Simulation summary

| Formula | Symmetry | System | Method | Remark | Result |
|---|---|---|---|---|---|
| Ba3MgTa2O9 | P-3m1 | Al on Mg's site | r²SCAN with HSE06 band edges | further charges may be stable | unpaired electrons (charge +1) 0.00; unpaired electrons (charge 0) 1 |
| 2H-WS2 | P63/mmc | interstitial C | r²SCAN+rVV10 with HSE06 band edges | - | unpaired electrons (charge -1) 1; unpaired electrons (charge -2) 0.00 |